DFT results

MoC (#187), substitutional Hf on the Mo site, rich limits from the elemental reference phases or the onset of spontaneous vacancy formation, neglecting secondary compound phases
functional: r2SCAN
remark: not checked against measurements
solution energy of Hf under Mo-rich conditions, relative to bulk Hf: 0.47 eV
solution energy of Hf under C-rich conditions, relative to bulk Hf: 0.04 eV

glassy MgSiO3, reaction Mg-O + NH3 → Mg-NH2 + H-O of one molecule with one Mg-O bond, for the bond with the lowest-energy transition state found
functional: PBE0-D3(BJ) on r2SCAN+rVV10 geometries
remark: barely checked against measurements; a learned potential made the glass; probably about 0.2 eV too low, to judge by coupled cluster on molecules; the search is unsure in glasses with a metal; the attacked bond doesn't fully break; includes the molecule's move from another atom, where it may react more easily
barrier height from the molecule's lowest-energy configuration adjacent to the bond: 1.18 eV